First-principles data

At the SevenNet-l3i5 (machine-learned potential) level, a neutral vacant N site (Va_{N}) in Al2NP (space group Pmn21, No. 31) (32-atom cell, from the pure elements) shows a formation energy of 3.67 eV.

According to r²SCAN, a neutral Ga-on-Zn antisite in ZnGa2O4 (space group Imma) (28-atom cell, from the pure elements) has a formation energy of 0.68 eV.

At the GGA-PBEsol level, a neutral vacant Al site (Va_{Al}) (site 3 of 3) in GaAl5As6 (gallium aluminum arsenide) (space group Pmm2, No. 25) (24-atom cell, from the pure elements) (remark: doubtful) shows a formation energy of 3.77 eV.

At the r²SCAN+rVV10 level, neutral Ni on the Ti site (Ni_{Ti}) (site 2 of 2) in Ti3Ni4As4 (titanium nickel arsenide) (space group I-42m, No. 121) (33-atom cell, from the pure elements) (remark: doubtful: it includes the strain energy of another functional's geometry) shows a formation energy of 3.49 eV.

According to GGA-PBEsol, neutral Fe on the Ca site (Fe_{Ca}) in double perovskite Ca2FeSbO6 (40-atom cell, from the pure elements) (remark: not the ground state) has a formation energy of 5.53 eV.

According to GGA-PBEsol, a neutral native C interstitial (C_{i}) in Y6In2CO (space group Fm-3m, No. 225) (30-atom cell, from the pure elements) has a formation energy of 0.94 eV.

According to r²SCAN, a neutral native Au interstitial (Au_{i}) in Pd-Au compound Pd3Au8 (space group C2/m, No. 12) (33-atom cell, Au-rich) has a formation energy of 3.74 eV.

According to GGA-PBEsol, a neutral Zn vacancy (next to 3 Se and 1 Te) in Cd5Zn3Se2Te6 (space group R3m) (48-atom cell, from the pure elements) has a formation energy of 2.22 eV.

At the r²SCAN level, a neutral vacant P site (Va_{P}) (site 4 of 4) in In7GaP6Sb2 (space group Cm, No. 8) (32-atom cell, from the pure elements) shows a formation energy of 2.68 eV.

At the HSE06 level, a neutral vacant Ti site (Va_{Ti}) (next to 4 Nb, 4 Pt and 6 Ti) in Ti-Nb-Pt compound Ti4Nb3Pt2 (space group P-3m1, No. 164) (36-atom cell, from the pure elements) (remark: doubtful: it includes the strain energy of another functional's geometry) shows a formation energy of 3.35 eV.

According to HSE06, neutral Ti on the vanadium site (Ti_{V}) in Hf2TiV2S10 (hafnium titanium vanadium sulfide) (space group P-3m1, No. 164) (45-atom cell, from the pure elements) (remark: doubtful: it includes the strain energy of another functional's geometry) has a formation energy of -1.35 eV.

According to GGA-PBEsol, a neutral Ho vacancy in HoCu2Si2 (space group I4/mmm) (25-atom cell, from the pure elements) has a formation energy of 4.52 eV.

According to MS0, neutral Rh on the Al site (Rh_{Al}) (8-fold site) in Rh-Al compound RhAl3 (space group P42/mnm, No. 136) (32-atom cell, Rh-rich) (remark: doubtful: it includes the strain energy of another functional's geometry) has a formation energy of -0.96 eV.

According to HSE06, neutral Ba on the Ca site (Ba_{Ca}) in Ba-Sr-Ca compound Ba2SrCa (space group F-43m, No. 216) (32-atom cell, from the pure elements) (remark: doubtful: it includes the strain energy of another functional's geometry) has a formation energy of 0.14 eV.

At the r²SCAN level, a neutral vacant Ni site (Va_{Ni}) (site 1 of 3) in Pt-Ni-Ag-Al compound PtNi6AgAl8 (space group Cmmm, No. 65) (32-atom cell, from the pure elements) shows a formation energy of 1.09 eV.

According to WC, neutral Sb on the In site (Sb_{In}) (site 1 of 3) in In3Au4Sb3Bi2 (space group Cm, No. 8) (36-atom cell, from the pure elements) (remark: doubtful: it includes the strain energy of another functional's geometry) has a formation energy of 0.68 eV.